First-principles data

We ran LDA on a sheet of GaS (R-3m) (2 layers) and found that its ionization energy is 6.11 eV. As measured, GaS (P63/mmc) has an ionisation energy of 6.5 eV. We ran HSEsol on the (11-20) surface of wurtzite boron nitride (thickness t = 12.8 Å) and found that its ionization energy is 7.60 eV. We ran HSE06@PBE on the (1 0 0) surface of dirubidium trisulfide (Cmc2_1) (thickness t = 3.8 Å) and found that its ionization energy is 5.15 eV. We ran LDA on a nanosheet of InGa3Se4 (Cm) (2-layer) (remark: doubtful) and found that its ionization energy is 5.43 eV. When the (11-20) surface of GaAl2P3 (P3m1) (5.8 Å film) is calculated with optB88-vdW, the ionization energy is 5.69 eV. When a (110)-oriented slab of gallium bismide (around 9 angstroms thick, outermost bismuth swapped out for antimony) is calculated with HSEsol, the ionization energy is 4.77 eV. We ran LDA on the (10-10) surface of 4H-zinc monoselenide (P6_3mc) (thickness t = 10.3 Å) and found that its ionization energy is 5.85 eV. As measured, ZnSe (F-43m) has an ionisation energy of 6.82 eV (vacuum-cleaved surface). We ran PBE on the (11-20) surface of B2NP (P3m1) (thickness t = 7.2 Å) and found that its ionization energy is 4.93 eV. We ran HSEsol on the (11-20) surface of SnSi3 (P3m1) (H-terminated 4.0 Å slab) and found that its ionization energy is 5.92 eV. When a nanosheet of ZnSn3O4 (I4mm) (3-layer) is calculated with PBE+D3(BJ) (remark: doubtful), the ionization energy is 5.08 eV. When a nanosheet of diantimony trisulfide (C2/m) (2-layer) is calculated with HSE06@PBE, the ionization energy is 6.25 eV. We ran PBEsol on the (11-20) surface of NaMoO2 (R-3m) (5.6 Å film) and found that its ionization energy is 2.08 eV. We ran HSE06@PBE on the (0 0 1) surface of cubic zirconium oxide sulfide (thickness t = 8.5 Å) and found that its ionization energy is 5.52 eV. We ran TPSS on the (0 0 1) surface of rock salt barium monoselenide (thickness t = 9.9 Å) and found that its ionization energy is 4.20 eV. As measured, BaSe (cubic, Fm-3m) has an ionisation energy of 4.7 eV (298 K, photoelectric threshold). We ran HSE06@PBE on the (11-20) surface of InAlP2 (P3m1) (14.0 Å film) and found that its ionization energy is 5.73 eV. We ran HSE06@PBE on a sheet of InGaSe2 (P-3m1) (2 layers) and found that its ionization energy is 5.85 eV. When the (11-20) surface of HfSiC2 (R3m) (9.8 Å film) is calculated with PBEsol, the ionization energy is 3.78 eV. When Cl-site Br (Br_Cl) (next to 1 Mg and 2 Zn) in a sheet of Mg2ZnCl6 (1 of 18 replaced) is calculated with PBE+U, the ionization energy is 7.94 eV. We ran r2SCAN on the (11-20) surface of CdHgTe2 (P3m1) (9.2 Å film) and found that its ionization energy is 5.42 eV. We ran rev-vdW-DF2 on a nanosheet of plumbous bromide (R-3m) (2-layer) and found that its ionization energy is 7.10 eV. When the (11-20) surface of SrCd2Sb2 (P-3m1) (thickness t = 7.2 Å) is calculated with PBEsol, the ionization energy is 3.91 eV. When the (11-20) surface of GaAlNP (P3m1) (thickness t = 3.5 Å) is calculated with PBE, the ionization energy is 5.62 eV. We ran PBE+D3(BJ) on the (0 1 0) surface of Hg3Se2Te (Imm2) (thickness t = 6.8 Å) and found that its ionization energy is 5.08 eV. When the (11-20) surface of In2AlPAs2 (P3m1) (thickness t = 4.2 Å) is calculated with revPBE, the ionization energy is 5.30 eV. When a sheet of 3R-MoSe2 (R3m) (2 layers) is calculated with PBE+D3(BJ) (remark: doubtful), the ionization energy is 4.98 eV. We ran RPBE on the (100) surface of CSi2 (Imm2) (9.7 Å film) and found that its ionization energy is 5.22 eV. We ran PBE on the (11-20) surface of ScInN2 (R-3m) (thickness t = 14.8 Å) and found that its ionization energy is 4.21 eV. We ran r2SCAN on the (1 0 0) surface of BaTeS2 (P-42_1m) (thickness t = 7.2 Å) and found that its ionization energy is 5.69 eV. When a nanosheet of MoSSe (P-3m1) (3-layer) is calculated with vdW-DF-cx (remark: doubtful), the ionization energy is 5.31 eV. We ran PBEsol on the (0 1 0) surface of BaPbSn2S4 (C2/m) (thickness t = 10.5 Å) and found that its ionization energy is 3.89 eV. When the (1 0 0) surface of In3PAsSb (Imm2) (thickness t = 10.9 Å) is calculated with r2SCAN, the ionization energy is 4.86 eV. We ran BLYP on the (0 0 1) surface of wolframite indium orthotantalate (P2/c) (thickness t = 10.3 Å) and found that its ionization energy is 6.40 eV.